At the PBEsol on HSE06 geometries level, the point defect V_{Al} in sapphire (Al2O3) (charge +2, spin 3/2, about C1 symmetry, nucleus: O with 4 Al at 1.86 to 2.06 Å, 2.29 Å from the atom with the most spin) (remark: a lower, rearranged state exists; the state is in doubt) shows a ¹⁷O A_iso of -7.98 MHz, a ¹⁷O anisotropic hfi parameter (A∥ − a)/2 of -8.95 MHz, a ¹⁷O quadrupole coupling constant of 3.36 MHz and a ∫(ρ↑ − ρ↓) dV over the atom's Voronoi cell of 0.164 electrons.